When the (101) facet of tetragonal HfO$_{2}$ (8.8 Å thick film) is calculated with r2SCAN+D3(BJ)-ATM, the specific surface energy is 1.5 J m⁻².